{"formula": "TiCuAl4", "sg": "I4/mmm", "xc": "r2SCAN meta-GGA", "a-axis length [Å]": 6.367, "lattice parameter c [Å]": 5.467, "density ρ [g/cm^3]": 3.287, "average nearest-neighbor distance [Å]": 2.634}